Calculated properties

With r²SCAN, we obtain for NbP [I41md] (NbAs-type structure, in tension along [001], other stresses relaxed) a bond distance r_Nb–P (bond with the largest elongation, ε_tensile = 27.5%) of 2.842 angstrom, a bond distance r_Nb–P (bond with the largest elongation, ε_tensile = 30%) of 2.886 angstrom, a bond distance r_Nb–P (bond with the largest elongation, ε_tensile = 32.5%) of 2.929 angstrom, a bond distance r_Nb–P (bond with the largest elongation, ε_tensile = 35%) of 2.976 angstrom and a bond distance r_Nb–P (bond with the largest elongation, ε_tensile = 37.5%) of 3.024 angstrom.